{"formula": "Cs3H2F(110) surface", "sg": "I4/mmm", "case": "thickness t = 12.2 Å", "xc": "PET-MAD-S 1.6 (machine-learned potential)", "surface energy per unit area [J m-2]": 0.1}